sodium strontium niobium oxide (NaSr₂Nb₂O₇) (No. 139) was studied in r2SCAN, where its net spin moment equals 0.05 μ_B/atom.
Within r2SCAN, RbCu₂(SO₄)₂(OH)·H₂O (No. 8) is found to have a net spin moment of 0.00 μ_B/atom.
calcium platinum silicide (Ca₂Pt₃Si) (No. 166) was studied in r2SCAN, where its net spin moment equals 0.00 μ_B/atom.
Within r2SCAN, O₆SiSrTe (No. 149) is found to have a net spin moment of 0.00 μ_B/atom.
Within HSE06+D3, antimony(III) sulfide (Sb₂S₃) (No. 62) is found to have a net spin moment of 0.00 μ_B/atom.
Within r2SCAN+U, MnV2O4 (I41/a) is found to have a net spin moment of 0.14 μ_B/atom. Experimentally, MnV2O4 (spinel, Fd-3m) has a saturation moment per atom of 0.3 μB.
hafnium nickel silicide (Hf₂Ni₃Si) (No. 166) was studied in r2SCAN, where its net spin moment equals 0.00 μ_B/atom.
NdMg5Sb4 (P-3m1) was studied in r2SCAN+rVV10 (remark: 4f moments left out), where its net spin moment equals 0.00 μ_B/atom.
Within HSE06, double perovskite strontium yttrium niobate is found to have a net spin moment of 0.00 μ_B/atom.
Fe₄Mg₃O₄₈P₁₆Zn (No. 3) was studied in r2SCAN+U, where its net spin moment equals 0.00 μ_B/atom.
Within r2SCAN, B₂₄PRu₁₅ (No. 156) is found to have a net spin moment of 0.00 μ_B/atom.
Mg4Ag5In (R-3m) was studied in r2SCAN, where its net spin moment equals 0.00 μ_B/atom.